Calculated properties

Al3CoRh2 [P-3m1] by DFT-PBE → transverse speed of sound in a polycrystal 3.694 km/s, elastic Debye temperature 521.5 K
1T-titanium disulphide, Bi atom occupying a Ti lattice site, site fraction 1/9 by PBE+D3(BJ) (remark: doubtful) → density of states within about 0.4 eV of the Fermi level 0.240 states/eV per atom